Within HSE06, the Ba_Hf–v_O pair in baddeleyite-type HfO₂ is found to have a binding energy E_b for Fermi level in the middle of the gap (positive = bound) of 2.94 eV and a binding energy E_b for Fermi level at the conduction band minimum (positive = bound) of 0.46 eV.